HSE run on orthorhombic tridymite (SiO2) (space group C2221), ε_biax = +1.6% in the (010) plane (remark: doubtful: two programs disagree under PBEsol) finished: relative change in the (010) interplanar spacing = -0.357 %
HSE06+D3 run on SeO2 (space group Pmc21), ε_biax = -2% in the (010) plane finished: relative change in the (010) interplanar spacing = 1.264 %